First-principles data

Q: What does a fit to the RPA's screening (on r²SCAN's bands) give for α-quartz silicon(IV) oxide (space group P3₂21)?
A: The screening wave vector is 1.40 Å⁻¹.

Task: estimate the G0W0@r²SCAN result for orthorhombic CaGeO₃ (calcium metagermanate) (space group Cmcm).
Answer: calculated G₀W₀ gap 5.34 eV

Task: estimate the DFT-r2SCAN result for tetragonal Ca₂TiPt₇As₂P (space group I4̄m2).
Answer: compression modulus 153 GPa

Task: estimate the HSE06+D3 result for orthorhombic CdAlAsSe (space group Pca2₁).
Answer: heat of formation -0.62 eV/atom

Task: estimate the BEEF-vdW, on RPBE's structures result for the (110) surface of Co2CrAl (space group Fm-3m).
Answer: H adsorption energy (BEEF-vdW) -0.62 eV, S adsorption energy (BEEF-vdW) -2.44 eV and BEEF-vdW adsorption energy difference (H minus S) 1.83 eV

Task: estimate the DFT-r2SCAN result for Zr24BeAl6N12 (space group Amm2) (no spin).
Answer: heat of formation -1.18 eV/atom

Q: What does DFT-r2SCAN give for the (013) surface of monoclinic Gd₂ZrO₅ (space group P2₁/c)?
A: The E_surf is 1.06 J m⁻².

Q: What does r²SCAN+U give for the (110) surface of triclinic Mo₂(PO₄)₃ (space group P1)?
A: The E_surf is 0.87 J m⁻².

Q: What does r²SCAN+rVV10 give for a neutral tellurium vacancy defect (VTe) in monoclinic HgBe₂Te₃ (space group Cc) (Te-rich)?
A: The formation energy E_f is 2.07 eV.

Task: estimate the the study of doping limits (r²SCAN+rVV10, against HSE06's band edges) result for monoclinic SrB₂S₄ (space group P2₁/c).
Answer: n-type doping limit (E_CBM − EF) 1.53 eV and p-type Fermi level limit above Ev -0.01 eV

Task: estimate the the study of doping limits (r²SCAN, against HSE06's band edges) result for monoclinic AgGaSeS (space group Cc).
Answer: n-type doping limit (E_CBM − EF) 0.433 eV and p-type Fermi level limit above Ev -0.12 eV

Task: estimate the HSE06, as a correction to r²SCAN+rVV10 result for the (01-1) surface of K3BiO4 (space group P-1) (remark: about 0.6 eV more on a face of like energy).
Answer: E_vac − E_VBM (HSE06) 4.88 eV and HSE06 electron affinity 1.94 eV

Q: What does r²SCAN+rVV10 give for PdAu (space group R-3m)?
A: The theoretical density is 15.81 g/cm^3, the decomposition energy ΔEd (compound minus competing phases) is 36 meV/atom, the cohesion energy is 4.20 eV/atom and the Fermi-level density of states is 0.57 per eV per atom.

Task: estimate the the study of a defect (r²SCAN+rVV10, along one configuration coordinate) result for Sn on S's site in HgCd3S4 (space group P-43m).
Answer: defect Huang-Rhys factor S 114.5

Task: estimate the DFT-r2SCAN result for YPdPb (space group P-62m).
Answer: heat of formation -0.81 eV/atom

Q: What does HSEsol give for SrCa5Pb2Br16 (space group Cm)?
A: The calculated minimum direct energy gap is 4.93 eV, the theoretical density is 3.84 g/cm^3 and the decomposition energy ΔEd (compound minus competing phases) is 15 meV/atom.